First-principles data

RPBE gives Cl at a vacancy of Si near Si on Pd's site in PdSi [Pnma] (remark: not checked against measurements) a formation energy relative to that of off-center Cl on Pd's site of -0.52 eV.